Simulation summary

Formula & Symmetry & Case & lab value & Functional & Result \\
\hline
MnIr$_{2}$Al$_{3}$ & #123 & - & - & r2SCAN+rVV10 & atomic volume 13.4 Å³ per atom \\
w-BN & P63mc & Cu substituting for B, 1 in 24 & undoped BN (hexagonal, P63/mmc): band gap 6.0 eV (direct) & PBEsol & calculated largest E$_{g}$ near the Fermi energy 4.353 eV; calculated occupied-unoccupied gap 0.000 eV \\